Simulation summary

Zn8CdMgSe10 in Pm was studied in GGA-PBEsol, where its avg. distance from Cd to its 4 NNs equals 2.592 Å and its avg. distance from Mg to its 4 NNs equals 2.525 Å.

NaLaZnCd3P4 in Pm was studied in GGA-PBEsol, where its avg. distance from Cd to its 4 NNs equals 2.622 Å and its avg. distance from Zn to its 4 NNs equals 2.533 Å.

Within r²SCAN, Hg6Cd2SSeTe6 in Pm is found to have an avg. distance from Cd to its 4 NNs of 2.784 Å and an avg. distance from Hg to its 4 NNs of 2.796 Å.